First-principles data

Within LAK on r2SCAN geometries, an O atom (bonded to 3 In and 1 Ga; 3.24 Å from the defect) at an O vacancy holding one H (charge -1; as H on metal; the missing O was bonded to 3 In and 1 Ga; nearest metals Ga at 1.6 Å, In at 1.7 Å, In at 2.3 Å, In at 2.5 Å and Ga at 3.7 Å) in amorphous In-Ga-Zn oxide (In:Ga:Zn = 3:2:1) (remark: such values missed their lab check; a learned potential made the glass; it may ionize in a larger cell; metals trap two of the electrons, and in HSE06 such forms are almost never as stable as charge +1) is found to have a ¹⁷O quadrupolar coupling constant C_Q of -1.95 MHz. Within r2SCAN+rVV10, an m-HfO2 (-111) slab in vacuum (P21/c, 6 cation layers) (clean surfaces, 2 Lu substituting for Hf and 1 O vacancy per 44 Å² cell, dopants in the surface cation layer) (remark: not checked against measurements) is found to have a solution energy (taking up bixbyite Lu2O3 and giving off monoclinic HfO2) of -0.197 eV per Lu and a vacuum-level offset of the doped film minus that of the undoped film (dopant-side face relative to the opposite face) of -0.89 eV. H trapped at a vacancy of C in Ta2AlC [P63/mmc] (H next to 6 Ta) was studied in PBEsol on rescaled r2SCAN geometries (remark: not checked against measurements), where its E_b of interstitial H to the vacancy (no ZPE, E_b > 0 for attraction) equals 0.97 eV and its zero-point-corrected vacancy binding energy E_bind of interstitial H (ZPE from r2SCAN, positive when binding is favorable) equals 1.00 eV. Within LAK + Boltzmann transport with a constant mean free path, Os4Al13 [C2/m] (structure optimized with r2SCAN, axes chosen so that a > c > b) (remark: the same calculation in r2SCAN missed its lab check; so anisotropic that a polycrystal's value can lie far from the mean) is found to have an orientationally averaged weak-field ordinary Hall coefficient at 295 K of 8.29 ×10⁻¹⁰ m³/C. the reaction TiBr4(g) + 4 SiH3N(CH3)2(g) → TiSi2(s) + 4 CH3NCH2(g) + 2 SiBr2(g) + 8 H2(g) was studied in optB88-vdW//rev-vdW-DF2 (remark: this method missed its lab check, putting depositions too far uphill), where its electronic energy of reaction equals 8.81 eV, its ΔG_rxn (200 °C, each gas at 1 bar) equals 2.34 eV, its ΔG_rxn (300 °C, each gas at 1 bar) equals 1.20 eV and its ΔG_rxn (400 °C, each gas at 1 bar) equals 0.05 eV. Within binary-encounter-Bethe (BEB) theory on Hartree-Fock orbitals with an ωB97M-V threshold, gaseous PtBr (name: platinum monobromide) (remark: not checked against measurements; its ionization threshold is unsure; Hartree-Fock's electronic state may differ from DFT's) is found to have a k_ion (Maxwellian electrons, k_BT = 2 eV) of 5.3e-16 m³/s, a k_ion (Maxwellian electrons, k_BT = 3 eV) of 3.7e-15 m³/s, a k_ion (Maxwellian electrons, k_BT = 5 eV) of 2.1e-14 m³/s and a k_ion (Maxwellian electrons, k_BT = 10 eV) of 9.1e-14 m³/s. layered hexagonal (held flat) AlN with Ca on 8.33% of the cation sites and Si on 8.33% of the cation sites (clamped to the wurtzite phase's (0001) plane at +2% biaxial strain, one quasi-random Al40Ca4Si4N48 cell) was studied in HSE06 on r2SCAN+rVV10 geometries (remark: not checked against measurements), where its ΔE vs. wurtzite film equals 318.9 meV per formula unit. Acetone adsorbed on amorphous SiO2 with 4.1×10¹⁴ OH/cm² (supercell area of 1.45 nm²) was studied in HSE06-D3(BJ)//r2SCAN+rVV10 (remark: not checked against measurements; one patch of a glass that a learned potential made; the slab has a lower form), where its energy change on adsorption of the intact molecule (negative if bound) equals -1.20 eV. A Bi dopant on a Pb site in tetragonal lead titanate was studied in r2SCAN, where its bismuth Bader net charge at a total defect charge of +1 equals 1.99 e. Within HSE06, an Al atom (bonded to 4 As at 2.48 Å; 6.6 Å into the In0.5Al0.5As from the interface) in a stack of In0.5Al0.5As coherently grown on (001)-oriented In0.5Ga0.5As (remark: one small model of the interface; the alloy is an ordered stand-in) is found to have an IAO atomic charge of aluminum in the electronic ground state of 0.34 e. 2,2,6,6-tetramethyl-3,5-heptanedione (enol) adsorbed on TiN(111), with a full layer of O in the places of the next N (molecular adsorption, coverage 0.68 nm⁻²) was studied in r2SCAN+rVV10 (remark: not checked against measurements; an idealized termination; a bond of the surface opens), where its adsorption energy (negative if bound) equals -1.37 eV. ZnEt2 adsorbed on fluorinated bixbyite In2O3(111), with 10.1 F per nm² (molecular adsorption, coverage 0.56 nm⁻²) was studied in RPBE-D3//r2SCAN+rVV10 (remark: not checked against measurements; its spin isn't that in which it was relaxed; the gap nearly closes, so it's sensitive to the cell and method; one of several forms of this termination; at best metastable, as a reacted form is lower in r2SCAN+rVV10), where its adsorption energy (negative if bound) equals -1.27 eV. S trapped at a vacancy of Ni in NiAl [Pm-3m] (S next to 8 Al and 6 Ni) was studied in r2SCAN, where its ħω_min of the three S normal modes (frozen host) equals 18 meV, its S vibrational energy ħω (middle of three modes, frozen host lattice) equals 18 meV and its highest S vibrational frequency ħω in the rigid-lattice approximation equals 18 meV. Ni substituting for Si at the coincidence interface of Si-terminated NiSi2(111) with Si-terminated 3C-SiC(111) (substituting for Si 2.4 Å from the interface plane, one antisite atom per 1.13 nm², matched at 9:13 surface cells, rotated by 13.9°, SiC strained by 2.9% and 2.9%) was studied in r2SCAN (remark: not checked against measurements; an idealized interface, with no sites tried inside the SiC), where its segregation energy E_seg (zero: solute substituting in bulk NiSi2, negative: bound) equals 0.55 eV. A F interstitial defect in IGZO (InGaZnO4) [P2/m] (cation-ordered structure, total magnetic moment 3 μB for q = +2 and 2 μB for q = +1, metastable configuration at q = +1) was studied in HISS (remark: the same atoms are lower as another defect; this method missed its lab check), where its (+2/+1) thermodynamic transition level above the valence band edge equals 0.53 eV and its (+2/+1) thermodynamic transition level below the conduction band edge equals 3.52 eV. Within B2GP-PLYP-D3(BJ)//ωB97X-D3(BJ), gaseous Re(OH)4 (name: tetrahydroxorhenium) (remark: not checked against measurements; a ground state's spin is unsure) is found to have an AEA of 1.58 eV and an E(neutral) − E(anion) at the anion's equilibrium geometry of 2.03 eV. Within r2SCAN+rVV10, a shorted thin-film capacitor of wurtzite-structured Al0.67Sc0.33N(0001) with Si-terminated CoSi2(111) as top and bottom electrodes (8 cation planes thick, ordered alloy with zigzag chains of the rarer cation, fluorite-type CoSi2 strained to fit the film, abrupt single-domain model, planes counted from the interface that the polarization points away from) (remark: not checked against measurements; an electrode reconstructed) is found to have an average Bader charge of the cations in cation plane 7 of 2.23 e and an average Bader charge of the cations in cation plane 8 of 2.15 e. A surface Ru atom (bonded to 9 Ru, and to Mo of the adsorbate; level with the adsorbate-free surface's top heavy atom) beside reacted MoOCl4 (split into ClMoO (on Ru) and 3 × Cl (on Ru)) on pristine ruthenium (0001) substrate (at a coverage of 0.99/nm²) was studied in r2SCAN+rVV10 (remark: other products may be lower), where its shortest Ru–Ru bond length equals 2.61 Å, its d_max(Ru–Ru) equals 2.85 Å and its surface–adsorbate Ru–Mo bond length equals 2.30 Å. Within a mean-field microkinetic model on optB88-vdW//rev-vdW-DF2 (worse than guessing on published processes), thermal ALD of RuAl on Al-terminated RuAl(100) from RuCp2, then Al(CH3CH(CH2)CH3)3 (doses: 10 Pa for 2 s then 100 Pa for 10 s, with 5 s purges) (remark: this model missed its lab check; the model has no sink for the precursor's carbon, so any that stays limits growth; the cycles deposit an excess of the co-reactant's metal, with solid AlH3 (which is unstable to its elements at 300 °C, and so stands for an impure film) favoured; the co-reactant alone keeps depositing its own metal) is found to have a net Al atom uptake per ALD cycle at 100 °C of 11 atoms/nm² and a net Ru atom uptake per ALD cycle at 100 °C of 0.00 atoms/nm². Within r2SCAN + SOC, Sr4Bi3 [I-43d] (r2SCAN-relaxed structure) (remark: without dispersion, so weakly bound layers or chains may lie too far apart) is found to have a mean Fermi velocity v_F of 2.85 ×10⁵ m/s. the gas-phase DI process e⁻ + Nb(SH)4 → 2e⁻ + Nb(SH)3⁺ + SH was studied in PBE0-D3(BJ)//ωB97X-D3(BJ) (remark: not checked against measurements), where its thermochemical threshold at 0 K equals 10.85 eV. Within ωB97M-V//ωB97X-D3(BJ), gaseous RuOI (name: iodooxoruthenium) (remark: a ground state's spin is unsure; spin-contaminated; lacks the spin-orbit correction) is found to have an energy change on structural relaxation of the cation after vertical ionization of -0.33 eV. Within r2SCAN+rVV10, monoclinic P21/c ZrO2 co-doped with Ga (6.25%) and V (6.25%) on the cation sublattice (cell and ions relaxed to zero stress, single Zr28Ga2V2O64 SQS cell) is found to have a calculated density of 5.702 g/cm^3 and an effective frequency of the polar phonons of 332 cm^-1. The reaction N-SiH2(NEt2)* + H → N-SiH2* + HNEt2 (ligand's removal by a hydrogen atom; following N-H* + SiH2(NEt2)2 → N-SiH2(NEt2)* + HNEt2; the grafted Si is bonded to one NH of the surface) on β-Si3N4(0001) surface with 6.0 NH2/nm² and 6.0 NH/nm² (surface supercell of 1.50 nm²) was studied in HSE06-D3(BJ)//r2SCAN+rVV10 with a ωB97M-V cluster correction (remark: not checked against measurements), where its precursor-state adsorption energy before reaction (negative = bound) equals 0.07 eV and its overall reaction energy, from separated reactants to separated products equals 0.06 eV. the gas-phase dissociative ionization e⁻ + Ir(hfac)(CO)2 → Ir(CO)2 + hfac⁺ (rearranged) + 2 e⁻ (hfac: hexafluoroacetylacetonato) was studied in PBE0-D3(BJ)//ωB97X-D3(BJ) (remark: not checked against measurements), where its thermochemical threshold at 0 K equals 14.74 eV. C on O's site next to interstitial H in α-Al2O3 [R-3c] (charge 0, spin 1/2, about C1 symmetry, nucleus: O with 4 Al at 1.86 to 1.99 Å, 2.72 Å from the atom with the most spin) was studied in HSE06, where its principal component of A(¹⁷O) with the smallest absolute value equals -7.25 MHz, its ¹⁷O principal hyperfine coupling constant (middle by magnitude) equals -7.29 MHz, its largest-magnitude principal value of the ¹⁷O hyperfine tensor equals -25.0 MHz and its core spin-polarisation contribution to A_iso(¹⁷O) equals 4.58 MHz. a shorted thin-film capacitor of wurtzite-structured Al0.67Sc0.33N(0001) with Ti-terminated TiN(111) as top and bottom electrodes (8 cation planes thick, ordered alloy with zigzag chains of the rarer cation, at -1% biaxial strain, rock-salt TiN strained to fit the film, abrupt single-domain model) was studied in r2SCAN+rVV10 (remark: this method missed its lab check; the electrode is strained by up to 6.5%; includes any change in the interface's bonding), where its ΔΦ_B for electrons (P away from electrode − P toward electrode) equals -1.11 eV, its switching-induced shift of the electron injection barrier, extrapolated to a thick film (P away from minus toward the electrode) equals -1.03 eV and its effective screening length equals -0.040 Å. Within rev-vdW-DF2, adsorbed Si atom on Ir(111) (remark: this method missed its lab check) is found to have a formation energy referenced to gas-phase SiH4 and H2 of -1.61 eV. polar orthorhombic (Pca21) ZrO2 with Ge on 6.25% of the cation sites and uncompensated vacancies on 3.12% of the O sites (stress-free, one quasi-random Zr30Ge2O62 cell, uniform polarization reversal with the polar and spacer layers swapping roles) was studied in LDA (remark: the same calculation in r2SCAN+rVV10 missed its lab check; real films switch at far lower fields), where its homogeneous-switching coercive field from the path's steepest slope, forward equals 8.9 MV/cm and its intrinsic switching field from the maximum slope of the energy path, backward equals 3.8 MV/cm. Within HSE06 on r2SCAN+rVV10 geometries, rs-AlN with 37.5 cation% Sc (cell and ions relaxed to zero stress, single Al30Sc18N48 SQS cell) (remark: not checked against measurements) is found to have a ΔE_v relative to wurtzite (anion alignment) of 1.16 eV and a conduction band minimum relative to that of the wurtzite phase, anion-aligned of -1.06 eV. Within r2SCAN + T-matrix and Boltzmann transport, a substitutional F atom in carbon (C) [Fd-3m] (q = +2, 1 unpaired spin, defect density 1e20 cm⁻³, without phonon-carrier scattering) (remark: this method missed its lab check on dopants that give free carriers; leaves out scattering by the defect's spin or reorientation) is found to have a phonon thermal conductivity at 200 K of 1230 W m-1 K-1, a phonon thermal conductivity at 400 K of 505 W m-1 K-1 and a phonon thermal conductivity at 600 K of 417 W m-1 K-1. The reaction Y(NMe2)* + F* + Ga(NMe2)3(g) → Y(NMe2)2* + GaF(NMe2)2(g) at a top Y atom (originally bonded to 8 F) on YF3(010) (1.66 nm² cell) was studied in rev-vdW-DF2//r2SCAN+rVV10 (remark: not checked against measurements; a state may be metastable), where its ligand uptake energy (negative = exothermic) equals 0.82 eV.